{"compound": "orthorhombic PdNiGe2", "space_group": "No. 31", "system": "+1% uniaxial deformation along [001], cell otherwise fixed", "method": "PBE", "mean distance to the nearest neighbour [Å]": 2.446, "shortest distance from Ni to its first shell of neighbours [Å]": 2.457, "longest distance from Ni to its first shell of neighbours [Å]": 2.948}
{"compound": "Hf3S5Se", "system": "two-dimensional structure, under an in-plane biaxial strain of +1.5%", "method": "PBEsol", "mean distance to the nearest neighbour [Å]": 2.550, "height between the outermost atoms [Å]": 3.009, "shortest distance from Se to its first shell of neighbours [Å]": 2.673, "longest distance from Se to its first shell of neighbours [Å]": 2.673}
{"compound": "orthorhombic ordered W0.25Mo0.75C", "space_group": "No. 44", "system": "shear strain of +3% between the [001] and [010] directions", "method": "PBEsol", "mean distance to the nearest neighbour [Å]": 2.152, "shortest distance from C to its first shell of neighbours [Å]": 2.148, "longest distance from C to its first shell of neighbours [Å]": 2.225}
{"compound": "triclinic SnGeSi2O8", "space_group": "No. 1", "system": "ε_biax = +1% in the (001) plane, all other strains zero", "method": "PBE", "mean distance to the nearest neighbour [Å]": 1.691, "shortest distance from Sn to its first shell of neighbours [Å]": 1.954, "longest distance from Sn to its first shell of neighbours [Å]": 1.975}
{"compound": "SnCdTe2", "space_group": "R-3m", "system": "+3.38% shear strain between [0001] and [11-20]", "method": "PBEsol", "mean distance to the nearest neighbour [Å]": 2.998, "shortest distance from Sn to its first shell of neighbours [Å]": 3.090, "longest distance from Sn to its first shell of neighbours [Å]": 3.147}
{"compound": "monoclinic ordered WSe0.5Te1.5", "space_group": "No. 6", "system": "+3% uniaxial deformation along [010], cell otherwise fixed", "method": "r2SCAN+D3(BJ)", "mean distance to the nearest neighbour [Å]": 2.687, "shortest distance from Se to its first shell of neighbours [Å]": 2.521, "longest distance from Se to its first shell of neighbours [Å]": 2.707}
{"compound": "trigonal SnSi5C6", "space_group": "No. 156", "system": "ε_biax = +2.4% in the (0001) plane, all other strains zero", "method": "PBE", "mean distance to the nearest neighbour [Å]": 1.921, "shortest distance from C to its first shell of neighbours [Å]": 1.862, "longest distance from C to its first shell of neighbours [Å]": 2.084}
{"compound": "Pd2Ni2GeSi3", "space_group": "Pm", "system": "+1.5% biaxial strain in the (001) plane, other dimensions held", "method": "PBEsol", "mean distance to the nearest neighbour [Å]": 2.363, "shortest distance from Ge to its first shell of neighbours [Å]": 2.349, "longest distance from Ge to its first shell of neighbours [Å]": 2.546}